DFT results

Crystal  Symmetry  Functional  Electrical resistivity of a square nanowire 8 nm wide at 300 K [μΩ-cm]
Rh₃Re₂Li  P6̄m2  PBEsol  16.1